Computed values

With rVV10, we obtain for C8H26Al2N4 in P-1 (at 1.5 GPa) a volume of 7.5 Å³/atom.